When BaIn4Sb2 (C2/m) (+0.75% shear strain between [001] and [010]) is calculated with DFT (LDA), the electronic density of states near the Fermi level (within about 0.2 eV) is 0.300 states/eV per atom.

We ran DFT-r2SCAN on V3Si4Ge2 (C2) and found that its electronic density of states near the Fermi level (within about 0.2 eV) is 0.543 states/eV per atom.